Computed values

Calculations on a surface Hf atom (bonded to 4 O, and to 2 Cl of the adsorbate; 0.5 Å below the adsorbate-free surface's top heavy atom) beside intact adsorbed Cl2 on clean monoclinic HfO<sub>2</sub>(001) slab (coverage 0.95 per nm²) with r2SCAN on r2SCAN+rVV10 geometries (remark: the surface is metastable, as it has a lower form; partly dissociated, with a bond stretched by over 18%; at best metastable, as a reacted form is lower; a bond of the surface opens) yield a Hf Bader charge (ground state) of 2.58 e and a Bader charge of Hf with the core hole (hole charge included) of 2.69 e.